clean (111) surface of iridium, surface Ir atom (bonded to 9 Ir, and to C of the adsorbate; 0.2 Å above the adsorbate-free surface's top heavy atom) beside intact adsorbed CO, at a coverage of 0.98/nm²
functional: r²SCAN on r²SCAN+rVV10 geometries
Bader charge of Ir (ground state): 0.09 e
Bader charge of Ir (with the core hole, counting its charge): -0.08 e